Q: What does r2SCAN-D4//ωB97X-D3(BJ) give for gas-phase SiH3⁺ formation via e⁻ + Si3H8 → Si2H5 + SiH3⁺ + 2e⁻ (remark: not checked against measurements)?
A: The minimum energy thermochemically required for the reaction at 0 K is 11.30 eV.

Task: estimate the rev-vdW-DF2 result for the band of the symmetric C-H stretch of CH3 bonded to C (2 modes per cell) at the reacting site after the step O-H* + Hf(NEtMe)4 → O-Hf(NEtMe)3* + HNEtMe on amorphous SiO2 with 4.1 OH/nm² (simulation cell of 1.5 nm²) (remark: not checked against measurements; one small patch, and a learned potential made the glass; the product may have lower forms).
Answer: IR band intensity per simulation cell (electric field along the surface normal) 6.7 km/mol

Task: estimate the DFT-LDA result for Sc+Ta co-substituted HfO2 with the tetragonal P42/nmc structure (cation-site fractions: 3.12% Sc, 3.12% Ta) (zero external stress, random alloy modelled by one Hf30ScTaO64 SQS) (remark: not checked against measurements).
Answer: shortest pseudocubic lattice parameter 4.999 Å, intermediate axis length of the pseudocubic unit cell 5.001 Å and longest pseudocubic lattice parameter 5.100 Å

Q: What does HSE06-D3(BJ)//r2SCAN+rVV10 give for the reaction C6H13S* + H2O → HexSH + OH* at a full inhibitor layer of hexanethiol (bound by HexSH + OH* → C6H13S* + H2O; 4.2 per nm²) on amorphous HfO2 with 6.7 OH/nm² (supercell area of 1.19 nm²) (remark: r2SCAN+rVV10 missed its lab check on layers' densities and losses; one patch of a glass that a learned potential made)?
A: The reaction barrier from the adsorbed state is 1.08 eV, the ΔE_TS (vs. separated reactants) is 0.46 eV, the reaction energy from the separated reactants to the adsorbed products is 0.41 eV, the ΔE_r for non-interacting reactants going to non-interacting products is 0.66 eV and the reaction energy for desorption of the gaseous product is 0.25 eV.

Task: estimate the a collision-limit estimate on ωB97M(2)//PBE0-D3(BJ) result for the gas-phase reaction NbCl5(PMe3) → NbCl5 + PMe3 (remark: not checked against measurements).
Answer: maximum possible log10 k∞ at 200 °C, k∞ in s⁻¹ 3.6, maximum possible log10 k∞ at 300 °C, k∞ in s⁻¹ 6.1 and maximum possible log10 k∞ at 400 °C, k∞ in s⁻¹ 7.8

Task: estimate the rev-vdW-DF2//r2SCAN+rVV10 result for Ta(NMe2)5 adsorbed on AlN(0001), with NH2 on three in four of the top Al atoms and NH3 on the rest (undissociated, 1.00 molecules/nm²) (remark: not checked against measurements; the slab has an unscreened polarization field).
Answer: adsorption energy E_ads (negative = exothermic) -0.72 eV

Task: estimate the CCSD(T)//ωB97X-D3(BJ) result for the gas-phase reaction Al(CH3)3 + Si(OH)(NH2)3 → Al(OSi(NH2)3)(CH3)2 + CH4 (second reactant: a molecular model of a silanol on nitride; surface modeled: silicon nitride) (remark: not checked against measurements; the new group bends back onto the metal, which a surface may not allow).
Answer: reaction enthalpy ΔH_r (298 K) -211.0 kJ/mol

Task: estimate the optB88-vdW//rev-vdW-DF2 result for the reaction Al(CH3CH(CH2)CH3)2* → Al(CH3CH(CH2)CH3)* + CH3CH(CH2)CH3* on Al/Co-terminated CoAl(110) (remark: the same calculation in rev-vdW-DF2 missed its lab check).
Answer: activation energy from the adsorbed reactant 0.32 eV

Task: estimate the harmonic transition-state theory on optB88-vdW//rev-vdW-DF2 result for Mo(321): B2* → 2 B* (remark: the same calculation in rev-vdW-DF2 missed its lab check on barriers).
Answer: log10 of the forward rate constant in s⁻¹ at 200 °C 2.4, log10 of the forward rate constant in s⁻¹ at 300 °C 4.3, log10 of the forward rate constant in s⁻¹ at 400 °C 5.6 and log10(k_rev/s⁻¹) at 300 °C, per site at unit coverages 5.4

Q: What does DFT (r2SCAN) give for oxygen interstitial (O_i) in amorphous Ga-Zn oxide with Ga:Zn = 2:1 (where, in charge state 0, a peroxide bond joins an O lying 1.86 and 1.92 Å from two Ga atoms to an O lying 2.04 Å from Ga and 2.11 Å from Zn) (remark: a learned potential made the glass; not checked against measurements, and a related check on crystals missed; one site in one model)?
A: The (0/2-) thermodynamic transition level above the valence band edge is 0.00 eV.

Q: What does PBE0-D3(BJ)//ωB97X-D3(BJ) give for an intermediate in the gas-phase ligand metathesis Pt(CH2CHCH2)2 + SiH2Cl2 → Pt(CH2CHCH2)Cl + SiH2ClCH2CHCH2 (multiplicity 1, with Pt–C (breaking) and Pt–Cl (forming) as its only reacting bonds) (remark: not checked against measurements)?
A: The relative enthalpy at 298 K (vs. separated reactants) is 28.3 kJ/mol.

Q: What does r2SCAN ΔSCF on r2SCAN+rVV10 geometries give for a C atom (bonded to H and 2 C) of intact adsorbed acetylacetone (enol) on clean Si(100)-p(2×2) surface with asymmetric dimers (adsorbed at a surface density of 0.85 × 10¹⁴ per cm²) (remark: at best metastable, as a reacted form is lower)?
A: The C 1s core ionization energy (relative to the vacuum level of the surface with no adsorbate, calibrated using one experimental peak) is 289.00 eV.